Calculated properties

| Crystal | Symmetry | Theory | Mean Bader charge on sodium atoms [e] | Mean Bader charge on gallium atoms [e] | Mean Bader charge on selenium atoms [e] | Mean Bader charge on sulfur atoms [e] |
|---|---|---|---|---|---|---|
| orthorhombic NaGaSeS | No. 24 | r2SCAN+rVV10 | 0.86 | 1.22 | -0.99 | -1.09 |